Computed values

compound  space group  functional  HSE06 band gap including spin-orbit coupling [eV]  VB-edge spin splitting Δ_v from HSE06 [meV]  coefficient of the k-linear term in the valence-band-edge spin splitting calculated with HSE06 [eV Å]  proportion of Rashba-type spin texture at the VB edge calculated with HSE06 [%]  CBM spin splitting (HSE06) [meV]  HSE06 linear spin-splitting constant α_CBM [eV Å]
Bi3SbTe6  P21/m  HSE06 with spin-orbit coupling  0.48  0.000  0.00  0.00  0.000  0.00
PbHgB4C16N16  P-3m1  HSE06 with spin-orbit coupling  5.64  0.000  0.00  0.00  0.000  0.00